First-principles data

According to r²SCAN, yttrium palladium borocarbide (I4/mmm, no. 139) has a ρ of 7.33 g/cc, an energy above the convex hull of competing phases of 64 meV per atom, a crystal binding energy relative to isolated atoms of 5.94 eV atom⁻¹ and a density of states at the Fermi level of 0.47 per eV per atom. According to HSE06, LiAgCdSnSe2S2 (C2) has a computed energy band gap of 1.99 eV. At the r²SCAN level, CrTc₂C₂(101̄1) surface (P6₃/mmc, no. 194) (NM calculation) shows a surface energy of 3.27 J m⁻². According to r²SCAN, Bi4Ni2O9 (P21/c) has a modulus of elasticity in shear of 53 GPa and a modulus of elasticity of 137 GPa. At the r²SCAN level, HfZrO(302̄) surface (P2₁/c, no. 14) shows a surface energy of 2.03 J m⁻². At the optB86b-vdW level, NaPt₂S₃ (P3̄m1, no. 164) shows a ρ of 6.98 g/cc and an energy above the convex hull of competing phases of -1 meV per atom. At the r²SCAN level, Os3GaAlGe3 (P-4) shows a ρ of 12.29 g/cc, an energy above the convex hull of competing phases of 39 meV per atom and a crystal binding energy relative to isolated atoms of 5.47 eV atom⁻¹. At the the bands' velocities (r2SCAN, with PBEsol's spin-orbit correction) level, Li₃BiTe (P4/nmm, no. 129) (spin-orbit: if heavy) shows a plasma frequency (r2SCAN, with any SOC correction) of 3.04 eV. According to r²SCAN, TiMnFeBe (F4̄3m, no. 216) has a ρ of 5.99 g/cc, an energy above the convex hull of competing phases of 141 meV per atom, a crystal binding energy relative to isolated atoms of 4.17 eV atom⁻¹ and a density of states at the Fermi level of 0.07 per eV per atom. According to r2SCAN, with independent particles, CuGeSi₃ (P3̄m1, no. 164) (gap: HSE06, wavelength: 365, period: 100, width: 30, height: 150) has a 365 nm refractive index (RI) of the film of 4.43 and a film extinction coefficient at 365 nm of 2.06. At the HSE06 level, KCaVO₄ (Pna2₁, no. 33) shows an enthalpy of formation of -2.66 eV atom⁻¹. According to r2SCAN, with independent particles, Sc₃Ru₄Sn (R3, no. 146) has a film extinction coefficient at 365 nm of 2.88 and a 365 nm refractive index (RI) of the film of 3.18.